Relaxed structures from a DFT study of an adlayer of cod on Rh(100)

They can include metastable forms and reference structures, such as a clean host or a free molecule. Learned potentials proposed many of the starting structures, and made any amorphous part.

A slab (C40H60Rh125), relaxed in rev-vdW-DF2 with the first 75 atoms held:
225
Lattice="13.4753 0 0 0 13.4753 0 0 0 27.5" pbc="T T F"
Rh 0 0 6
Rh 2.695 0 6
Rh 5.39 0 6
Rh 8.085 0 6
Rh 10.78 0 6
Rh 0 2.695 6
Rh 2.695 2.695 6
Rh 5.39 2.695 6
Rh 8.085 2.695 6
Rh 10.78 2.695 6
Rh 0 5.39 6
Rh 2.695 5.39 6
Rh 5.39 5.39 6
Rh 8.085 5.39 6
Rh 10.78 5.39 6
Rh 0 8.085 6
Rh 2.695 8.085 6
Rh 5.39 8.085 6
Rh 8.085 8.085 6
Rh 10.78 8.085 6
Rh 0 10.78 6
Rh 2.695 10.78 6
Rh 5.39 10.78 6
Rh 8.085 10.78 6
Rh 10.78 10.78 6
Rh 1.348 1.348 7.906
Rh 4.043 1.348 7.906
Rh 6.738 1.348 7.906
Rh 9.433 1.348 7.906
Rh 12.128 1.348 7.906
Rh 1.348 4.043 7.906
Rh 4.043 4.043 7.906
Rh 6.738 4.043 7.906
Rh 9.433 4.043 7.906
Rh 12.128 4.043 7.906
Rh 1.348 6.738 7.906
Rh 4.043 6.738 7.906
Rh 6.738 6.738 7.906
Rh 9.433 6.738 7.906
Rh 12.128 6.738 7.906
Rh 1.348 9.433 7.906
Rh 4.043 9.433 7.906
Rh 6.738 9.433 7.906
Rh 9.433 9.433 7.906
Rh 12.128 9.433 7.906
Rh 1.348 12.128 7.906
Rh 4.043 12.128 7.906
Rh 6.738 12.128 7.906
Rh 9.433 12.128 7.906
Rh 12.128 12.128 7.906
Rh 0 0 9.811
Rh 2.695 0 9.811
Rh 5.39 0 9.811
Rh 8.085 0 9.811
Rh 10.78 0 9.811
Rh 0 2.695 9.811
Rh 2.695 2.695 9.811
Rh 5.39 2.695 9.811
Rh 8.085 2.695 9.811
Rh 10.78 2.695 9.811
Rh 0 5.39 9.811
Rh 2.695 5.39 9.811
Rh 5.39 5.39 9.811
Rh 8.085 5.39 9.811
Rh 10.78 5.39 9.811
Rh 0 8.085 9.811
Rh 2.695 8.085 9.811
Rh 5.39 8.085 9.811
Rh 8.085 8.085 9.811
Rh 10.78 8.085 9.811
Rh 0 10.78 9.811
Rh 2.695 10.78 9.811
Rh 5.39 10.78 9.811
Rh 8.085 10.78 9.811
Rh 10.78 10.78 9.811
Rh 4.04 1.345 11.733
Rh 6.729 1.341 11.739
Rh 9.426 1.352 11.717
Rh 12.123 1.362 11.718
Rh 1.341 4.046 11.724
Rh 4.032 4.024 11.745
Rh 6.734 4.035 11.745
Rh 9.429 4.048 11.726
Rh 12.122 4.048 11.723
Rh 1.348 6.748 11.716
Rh 4.043 6.734 11.719
Rh 6.744 6.731 11.728
Rh 9.433 6.74 11.717
Rh 12.121 6.747 11.723
Rh 1.358 9.448 11.748
Rh 4.051 9.431 11.725
Rh 6.743 9.423 11.729
Rh 9.438 9.425 11.729
Rh 12.133 9.439 11.74
Rh 1.354 12.128 11.734
Rh 6.746 12.111 11.721
Rh 9.441 12.125 11.715
Rh 12.141 12.136 11.735
Rh 1.375 1.325 11.773
Rh 4.02 12.149 11.773
Rh 10.776 0.008 13.525
Rh 13.437 2.736 13.508
Rh 2.692 5.396 13.53
Rh 8.097 5.388 13.541
Rh 10.779 5.402 13.544
Rh 2.707 8.082 13.541
Rh 10.778 8.082 13.548
Rh 5.432 10.735 13.514
Rh 8.094 13.471 13.528
Rh 5.444 0.015 13.585
Rh 2.715 2.731 13.61
Rh 5.399 2.699 13.555
Rh 8.117 2.678 13.628
Rh 10.749 2.705 13.614
Rh 0.01 5.429 13.597
Rh 5.382 5.411 13.602
Rh 5.396 8.047 13.624
Rh 8.098 8.075 13.557
Rh 13.472 8.061 13.613
Rh 2.68 10.747 13.607
Rh 8.127 10.781 13.619
Rh 10.76 10.8 13.609
Rh 13.469 10.775 13.552
Rh 13.425 13.458 13.584
Rh 2.698 0 14.009
H 0.104 0.896 15.24
H 5.295 12.577 15.241
H 1.72 2.47 15.306
H 3.683 11.006 15.303
C 1.131 0.408 15.467
C 3.242 12.033 15.55
C 4.267 13.067 15.467
C 2.157 1.441 15.552
C 0.345 6.005 15.611
C 5.43 5.956 15.645
C 10.205 11.065 15.641
C 8.74 2.467 15.661
C 10.194 2.741 15.666
H 1.431 5.814 15.726
C 5.434 7.431 15.662
C 0.049 7.451 15.652
C 8.749 10.814 15.658
H 7.56 7.871 15.814
H 2.015 8.39 15.804
H 10.447 12.131 15.822
H 8.524 1.4 15.86
H 10.394 3.793 15.932
H 6.43 5.547 15.867
H 7.847 12.784 15.921
H 11.082 0.779 15.987
H 12.492 7.639 15.988
H 4.47 7.846 16.003
H 8.547 9.776 15.957
H 5.193 1.378 16.149
H 4.268 4.202 16.136
H 6.794 3.237 16.221
H 13.154 4.024 16.161
H 12.141 10.257 16.172
H 0.201 12.102 16.154
H 8.113 4.425 16.316
H 3.381 5.729 16.28
H 10.805 9.101 16.326
C 11.092 1.789 16.448
H 12.136 2.143 16.389
H 11.948 5.295 16.446
C 6.615 8.063 16.382
C 1.05 8.352 16.366
H 6.486 9.156 16.43
H 0.667 9.386 16.369
H 6.824 11.427 16.418
C 7.866 11.793 16.425
C 4.407 0.689 16.507
C 7.852 3.367 16.51
C 13.027 5.065 16.508
C 4.361 5.252 16.463
C 11.088 10.158 16.488
C 0.992 12.785 16.508
C 3.109 1.48 16.739
C 2.288 11.988 16.735
H 2.034 10.939 16.946
H 3.359 2.528 16.961
H 4.779 0.258 17.459
H 0.626 13.218 17.461
H 2.576 1.099 17.628
H 2.82 12.36 17.628
H 7.147 6.433 17.713
H 2.003 6.982 17.732
C 6.813 7.479 17.808
C 1.378 7.885 17.808
C 10.674 1.641 17.938
C 8.342 12.008 17.887
H 9.286 12.571 17.855
H 9.749 1.046 17.973
C 7.99 3.07 18.031
H 1.13 5.083 17.995
C 0.027 5.151 17.985
C 4.674 5.257 17.988
C 10.998 10.497 18.004
H 5.675 4.813 18.117
H 11.143 11.586 18.121
H 7.899 1.979 18.176
H 7.628 8.034 18.297
H 2.002 8.657 18.292
H 7.603 12.641 18.408
H 11.451 1.057 18.461
H 13.132 4.262 18.519
H 3.964 4.569 18.48
H 11.847 10.011 18.508
C 10.442 2.954 18.621
H 7.132 3.522 18.553
C 9.261 3.588 18.641
C 0.159 7.591 18.629
C 5.555 7.552 18.62
C 8.553 10.719 18.622
C 13.037 6.392 18.693
C 4.615 6.596 18.675
C 9.717 10.053 18.654
H 11.305 3.44 19.086
H 9.205 4.575 19.113
H 7.678 10.276 19.109
H 13.184 8.429 19.171
H 5.372 8.489 19.159
H 9.749 9.084 19.165
H 12.113 6.3 19.276
H 3.72 6.794 19.272

A slab (C56H84Rh125), relaxed in rev-vdW-DF2 with the first 75 atoms held:
265
Lattice="13.4753 0 0 0 13.4753 0 0 0 27.5" pbc="T T F"
Rh 0 0 6
Rh 2.695 0 6
Rh 5.39 0 6
Rh 8.085 0 6
Rh 10.78 0 6
Rh 0 2.695 6
Rh 2.695 2.695 6
Rh 5.39 2.695 6
Rh 8.085 2.695 6
Rh 10.78 2.695 6
Rh 0 5.39 6
Rh 2.695 5.39 6
Rh 5.39 5.39 6
Rh 8.085 5.39 6
Rh 10.78 5.39 6
Rh 0 8.085 6
Rh 2.695 8.085 6
Rh 5.39 8.085 6
Rh 8.085 8.085 6
Rh 10.78 8.085 6
Rh 0 10.78 6
Rh 2.695 10.78 6
Rh 5.39 10.78 6
Rh 8.085 10.78 6
Rh 10.78 10.78 6
Rh 1.348 1.348 7.906
Rh 4.043 1.348 7.906
Rh 6.738 1.348 7.906
Rh 9.433 1.348 7.906
Rh 12.128 1.348 7.906
Rh 1.348 4.043 7.906
Rh 4.043 4.043 7.906
Rh 6.738 4.043 7.906
Rh 9.433 4.043 7.906
Rh 12.128 4.043 7.906
Rh 1.348 6.738 7.906
Rh 4.043 6.738 7.906
Rh 6.738 6.738 7.906
Rh 9.433 6.738 7.906
Rh 12.128 6.738 7.906
Rh 1.348 9.433 7.906
Rh 4.043 9.433 7.906
Rh 6.738 9.433 7.906
Rh 9.433 9.433 7.906
Rh 12.128 9.433 7.906
Rh 1.348 12.128 7.906
Rh 4.043 12.128 7.906
Rh 6.738 12.128 7.906
Rh 9.433 12.128 7.906
Rh 12.128 12.128 7.906
Rh 0 0 9.811
Rh 2.695 0 9.811
Rh 5.39 0 9.811
Rh 8.085 0 9.811
Rh 10.78 0 9.811
Rh 0 2.695 9.811
Rh 2.695 2.695 9.811
Rh 5.39 2.695 9.811
Rh 8.085 2.695 9.811
Rh 10.78 2.695 9.811
Rh 0 5.39 9.811
Rh 2.695 5.39 9.811
Rh 5.39 5.39 9.811
Rh 8.085 5.39 9.811
Rh 10.78 5.39 9.811
Rh 0 8.085 9.811
Rh 2.695 8.085 9.811
Rh 5.39 8.085 9.811
Rh 8.085 8.085 9.811
Rh 10.78 8.085 9.811
Rh 0 10.78 9.811
Rh 2.695 10.78 9.811
Rh 5.39 10.78 9.811
Rh 8.085 10.78 9.811
Rh 10.78 10.78 9.811
Rh 1.362 1.349 11.711
Rh 4.048 1.338 11.714
Rh 6.748 1.327 11.738
Rh 9.414 1.333 11.749
Rh 12.116 1.351 11.715
Rh 6.736 4.035 11.713
Rh 9.435 4.037 11.719
Rh 1.357 4.061 11.724
Rh 4.029 4.05 11.722
Rh 12.14 4.051 11.725
Rh 1.345 6.746 11.71
Rh 4.033 6.717 11.721
Rh 6.756 6.736 11.744
Rh 9.424 6.734 11.736
Rh 12.13 6.741 11.721
Rh 4.039 9.42 11.714
Rh 6.755 9.415 11.742
Rh 12.115 9.442 11.74
Rh 1.341 9.46 11.741
Rh 4.043 12.122 11.745
Rh 12.127 12.14 11.74
Rh 9.438 9.447 11.762
Rh 1.347 12.125 11.754
Rh 6.728 12.1 11.764
Rh 9.416 12.134 11.755
Rh 10.767 0.021 13.548
Rh 2.698 2.686 13.524
Rh 5.388 2.68 13.508
Rh 10.774 2.691 13.535
Rh 0.002 5.418 13.537
Rh 5.373 5.367 13.524
Rh 10.784 5.366 13.54
Rh 5.406 8.035 13.536
Rh 2.668 8.077 13.512
Rh 13.473 8.094 13.538
Rh 2.706 13.474 13.542
Rh 5.38 0.015 13.623
Rh 0.028 0.072 13.584
Rh 8.092 2.706 13.603
Rh 13.473 2.721 13.575
Rh 8.04 5.33 13.619
Rh 10.789 8.032 13.612
Rh 5.334 10.662 13.632
Rh 8.086 10.757 13.582
Rh 13.45 10.788 13.62
Rh 2.709 5.438 13.749
Rh 8.169 8.086 13.682
Rh 2.715 10.763 13.656
Rh 10.82 10.861 13.654
Rh 8.015 13.434 13.689
C 0.145 1.006 15.547
C 13.439 2.449 15.634
H 3.043 2.97 15.604
C 7.872 3.216 15.64
C 7.776 4.683 15.641
H 10.675 5.463 15.572
C 10.425 7.648 15.649
H 4.417 7.784 15.636
H 6.16 8.257 15.619
C 4.743 9.926 15.571
C 3.288 10.179 15.635
H 11.32 2.717 15.715
H 1.015 4.611 15.692
H 5.658 5.139 15.683
C 1.702 5.463 15.705
C 8.965 7.847 15.702
H 2.735 9.215 15.686
C 12.881 10.839 15.664
H 7.31 11.099 15.703
C 11.425 11.095 15.687
C 7.186 13.246 15.706
C 5.716 13.367 15.696
H 12.688 0.478 15.774
H 6.895 2.73 15.796
C 3.086 5.124 15.799
H 8.436 6.902 15.845
H 12.957 8.701 15.82
H 5.228 12.391 15.814
H 1.694 13.026 15.913
H 0.876 2.934 15.993
H 8.708 5.106 16.033
C 5.152 8.533 16.012
H 10.849 10.201 15.966
H 13.452 11.723 15.986
H 7.675 0.653 16.135
H 12.084 6.373 16.146
H 10.965 8.494 16.088
H 5.321 10.668 16.137
H 2.163 1.222 16.202
H 4.543 3.603 16.248
H 3.717 5.922 16.213
C 10.988 6.354 16.198
H 0.27 7.004 16.194
H 10.143 12.823 16.161
C 1.337 0.506 16.322
H 4.023 1.067 16.282
H 9.317 1.698 16.277
C 12.209 2.942 16.346
C 3.462 3.76 16.285
C 6.566 5.293 16.317
H 8.749 11.886 16.333
C 7.662 11.953 16.331
H 12.246 4.037 16.445
H 6.687 6.381 16.387
H 0.944 9.495 16.382
C 13.329 9.585 16.379
H 7.492 9.212 16.529
C 5.046 0.878 16.631
H 5.566 1.846 16.62
C 8.936 2.685 16.587
H 9.786 3.377 16.553
C 1.186 6.557 16.596
H 3.295 12.109 16.579
C 11.009 12.27 16.56
H 11.825 12.995 16.586
H 1.919 7.368 16.706
C 8.507 8.859 16.739
H 9.148 9.75 16.71
C 2.853 11.116 16.747
H 1.765 11.251 16.73
H 11.692 1.216 17.549
H 1.803 3.256 17.536
H 5.955 3.656 17.61
H 9.456 5.747 17.602
C 10.52 6.01 17.639
C 5.208 8.399 17.566
C 11.982 2.264 17.727
C 2.864 3.492 17.685
C 6.25 4.712 17.724
H 11.7 9.255 17.749
H 6.067 11.422 17.693
C 1.021 0.289 17.828
H 0.269 5 17.791
H 5.829 7.53 17.823
C 12.77 9.485 17.822
C 7.124 11.714 17.773
H 0.178 13.059 17.878
H 7.426 2.107 18
C 8.416 2.578 18.046
H 11.052 5.102 17.966
C 0.86 5.915 17.981
H 5.727 9.285 17.964
C 10.759 11.846 18.039
C 4.955 0.357 18.098
H 3.323 2.58 18.094
H 5.367 5.244 18.112
H 8.009 7.26 18.097
H 10.162 10.919 18.058
H 4.506 12.83 18.067
H 11.119 2.746 18.209
C 3.862 8.23 18.194
C 8.498 8.244 18.171
C 3.264 10.652 18.176
H 7.661 10.855 18.201
H 13.237 8.61 18.302
H 4.341 10.833 18.313
H 1.877 13.229 18.269
H 3.572 7.2 18.399
H 0.197 6.597 18.534
C 2.993 9.211 18.468
H 10.146 12.625 18.519
H 4.238 0.99 18.644
H 9.055 1.861 18.588
C 10.702 7.1 18.647
C 0.73 1.486 18.697
C 13.151 2.316 18.667
C 2.922 4.58 18.721
C 7.372 4.782 18.716
C 12.927 10.682 18.709
C 7.207 12.87 18.721
C 8.329 3.851 18.838
H 7.846 8.861 18.81
C 12.032 11.675 18.83
C 6.241 0.31 18.874
C 2.042 5.585 18.859
C 9.823 8.089 18.86
H 2.02 8.947 18.897
H 2.747 11.298 18.905
H 11.632 7.102 19.224
H 0.362 10.742 19.316
H 8.112 12.958 19.331
H 13.148 3.138 19.393
H 7.416 5.66 19.369
H 1.487 1.7 19.459
H 3.725 4.513 19.463
H 12.264 12.486 19.53
H 6.392 1.103 19.613
H 9.118 4.024 19.578
H 10.081 8.856 19.6
H 2.194 6.261 19.707

A slab (C56H84Rh125), relaxed in rev-vdW-DF2 with the first 75 atoms held:
265
Lattice="13.4753 0 0 0 13.4753 0 0 0 27.5" pbc="T T F"
Rh 0 0 6
Rh 2.695 0 6
Rh 5.39 0 6
Rh 8.085 0 6
Rh 10.78 0 6
Rh 0 2.695 6
Rh 2.695 2.695 6
Rh 5.39 2.695 6
Rh 8.085 2.695 6
Rh 10.78 2.695 6
Rh 0 5.39 6
Rh 2.695 5.39 6
Rh 5.39 5.39 6
Rh 8.085 5.39 6
Rh 10.78 5.39 6
Rh 0 8.085 6
Rh 2.695 8.085 6
Rh 5.39 8.085 6
Rh 8.085 8.085 6
Rh 10.78 8.085 6
Rh 0 10.78 6
Rh 2.695 10.78 6
Rh 5.39 10.78 6
Rh 8.085 10.78 6
Rh 10.78 10.78 6
Rh 1.348 1.348 7.906
Rh 4.043 1.348 7.906
Rh 6.738 1.348 7.906
Rh 9.433 1.348 7.906
Rh 12.128 1.348 7.906
Rh 1.348 4.043 7.906
Rh 4.043 4.043 7.906
Rh 6.738 4.043 7.906
Rh 9.433 4.043 7.906
Rh 12.128 4.043 7.906
Rh 1.348 6.738 7.906
Rh 4.043 6.738 7.906
Rh 6.738 6.738 7.906
Rh 9.433 6.738 7.906
Rh 12.128 6.738 7.906
Rh 1.348 9.433 7.906
Rh 4.043 9.433 7.906
Rh 6.738 9.433 7.906
Rh 9.433 9.433 7.906
Rh 12.128 9.433 7.906
Rh 1.348 12.128 7.906
Rh 4.043 12.128 7.906
Rh 6.738 12.128 7.906
Rh 9.433 12.128 7.906
Rh 12.128 12.128 7.906
Rh 0 0 9.811
Rh 2.695 0 9.811
Rh 5.39 0 9.811
Rh 8.085 0 9.811
Rh 10.78 0 9.811
Rh 0 2.695 9.811
Rh 2.695 2.695 9.811
Rh 5.39 2.695 9.811
Rh 8.085 2.695 9.811
Rh 10.78 2.695 9.811
Rh 0 5.39 9.811
Rh 2.695 5.39 9.811
Rh 5.39 5.39 9.811
Rh 8.085 5.39 9.811
Rh 10.78 5.39 9.811
Rh 0 8.085 9.811
Rh 2.695 8.085 9.811
Rh 5.39 8.085 9.811
Rh 8.085 8.085 9.811
Rh 10.78 8.085 9.811
Rh 0 10.78 9.811
Rh 2.695 10.78 9.811
Rh 5.39 10.78 9.811
Rh 8.085 10.78 9.811
Rh 10.78 10.78 9.811
Rh 1.363 1.348 11.711
Rh 4.049 1.336 11.715
Rh 6.749 1.326 11.737
Rh 9.415 1.332 11.749
Rh 12.117 1.351 11.715
Rh 4.029 4.049 11.722
Rh 6.736 4.034 11.713
Rh 9.435 4.036 11.718
Rh 1.358 4.061 11.724
Rh 12.14 4.05 11.724
Rh 1.347 6.745 11.711
Rh 4.032 6.715 11.722
Rh 6.757 6.734 11.744
Rh 9.424 6.733 11.736
Rh 12.132 6.741 11.72
Rh 4.04 9.418 11.715
Rh 6.756 9.414 11.742
Rh 12.115 9.442 11.74
Rh 1.343 9.459 11.741
Rh 4.044 12.121 11.746
Rh 12.128 12.14 11.74
Rh 9.439 9.447 11.762
Rh 1.349 12.124 11.754
Rh 6.729 12.098 11.764
Rh 9.418 12.133 11.755
Rh 10.769 0.02 13.549
Rh 2.698 2.685 13.524
Rh 5.39 2.678 13.508
Rh 10.776 2.69 13.534
Rh 0.003 5.417 13.536
Rh 5.374 5.365 13.524
Rh 10.784 5.364 13.54
Rh 5.407 8.033 13.536
Rh -0.001 8.092 13.539
Rh 2.669 8.074 13.514
Rh 2.707 13.472 13.542
Rh 5.382 0.013 13.625
Rh 0.028 0.072 13.584
Rh 0 2.719 13.572
Rh 8.094 2.703 13.6
Rh 8.041 5.327 13.619
Rh 10.791 8.03 13.61
Rh 5.336 10.66 13.632
Rh 8.088 10.755 13.583
Rh 13.453 10.786 13.616
Rh 8.171 8.083 13.682
Rh 2.718 10.76 13.659
Rh 10.823 10.86 13.658
Rh 8.017 13.432 13.687
Rh 2.708 5.436 13.755
C 0.142 0.987 15.549
C 13.454 2.432 15.631
H 3.062 2.949 15.595
C 7.883 3.202 15.639
C 7.788 4.669 15.64
H 10.689 5.448 15.567
C 10.434 7.635 15.646
H 4.429 7.77 15.635
H 6.173 8.243 15.614
C 4.756 9.913 15.571
C 3.301 10.165 15.634
H 11.34 2.734 15.718
H 1.031 4.594 15.701
H 5.672 5.127 15.689
C 1.719 5.445 15.719
C 8.974 7.834 15.7
H 2.75 9.199 15.682
C 12.897 10.816 15.66
H 7.328 11.087 15.696
C 11.442 11.076 15.693
C 7.198 13.235 15.704
C 5.728 13.352 15.696
H 12.679 0.471 15.778
H 6.907 2.715 15.799
C 3.103 5.104 15.802
H 8.445 6.889 15.841
H 12.976 8.674 15.791
H 5.242 12.374 15.812
H 1.673 12.989 15.917
H 0.899 2.908 15.984
H 8.722 5.091 16.029
C 5.165 8.519 16.009
H 10.864 10.182 15.964
H 13.47 11.696 15.989
H 7.686 0.641 16.135
H 12.097 6.364 16.138
H 10.974 8.481 16.085
H 5.335 10.653 16.138
H 2.165 1.18 16.196
H 4.564 3.582 16.235
H 3.736 5.9 16.217
C 11.001 6.341 16.192
H 0.285 6.977 16.23
H 10.171 12.806 16.198
C 1.33 0.475 16.324
H 4.032 1.043 16.294
H 9.332 1.683 16.266
C 12.234 2.942 16.348
C 3.482 3.737 16.278
C 6.581 5.279 16.32
C 7.682 11.941 16.324
H 8.769 11.879 16.319
H 6.704 6.367 16.392
H 0.964 9.467 16.355
C 13.349 9.555 16.358
H 9.8 3.361 16.546
H 12.288 4.036 16.452
H 7.504 9.197 16.533
C 5.058 0.857 16.638
H 5.574 1.827 16.629
C 8.951 2.669 16.581
C 1.207 6.532 16.62
H 3.299 12.093 16.585
C 11.036 12.242 16.583
H 11.857 12.96 16.617
H 1.938 7.345 16.727
C 8.519 8.844 16.74
H 9.16 9.734 16.711
H 1.776 11.223 16.741
C 2.865 11.097 16.752
H 11.701 1.218 17.548
H 1.827 3.228 17.531
H 5.971 3.64 17.612
H 9.471 5.73 17.597
C 10.536 5.995 17.633
C 5.226 8.381 17.563
C 12 2.263 17.727
C 2.89 3.458 17.678
C 6.269 4.695 17.728
H 11.728 9.208 17.733
H 6.096 11.4 17.693
C 1.021 0.266 17.832
H 0.302 4.968 17.815
H 5.848 7.513 17.816
C 12.798 9.436 17.802
C 7.152 11.697 17.767
H 0.175 13.041 17.89
H 7.446 2.086 17.997
C 8.436 2.558 18.041
H 11.069 5.086 17.957
C 0.895 5.881 18.005
H 5.745 9.267 17.962
C 4.975 0.329 18.103
H 3.346 2.541 18.076
H 5.388 5.227 18.12
H 8.024 7.242 18.096
H 10.193 10.87 18.066
C 10.791 11.797 18.058
H 4.533 12.8 18.069
H 11.14 2.751 18.209
C 3.882 8.21 18.194
C 8.512 8.227 18.171
C 3.284 10.631 18.178
H 7.695 10.841 18.192
H 13.268 8.555 18.269
H 4.362 10.811 18.308
H 1.876 13.203 18.27
H 3.594 7.179 18.401
C 3.014 9.191 18.471
H 9.077 1.841 18.58
H 0.237 6.56 18.569
C 10.717 7.082 18.644
H 10.18 12.569 18.551
H 4.256 0.956 18.654
C 0.741 1.468 18.699
C 13.168 2.305 18.669
C 2.959 4.537 18.721
C 7.394 4.762 18.717
C 12.96 10.621 18.704
C 7.233 12.852 18.716
C 8.351 3.83 18.835
H 7.86 8.843 18.812
C 12.067 11.614 18.841
C 6.264 0.289 18.874
C 2.083 5.545 18.872
C 9.837 8.07 18.86
H 2.042 8.926 18.903
H 2.772 11.277 18.911
H 11.648 7.082 19.22
H 0.397 10.673 19.309
H 8.141 12.945 19.322
H 13.171 3.127 19.395
H 7.441 5.639 19.37
H 1.5 1.677 19.46
H 3.765 4.461 19.459
H 6.415 1.082 19.613
H 9.142 4.002 19.574
H 10.096 8.835 19.601
H 12.302 12.414 19.552
H 2.243 6.215 19.723
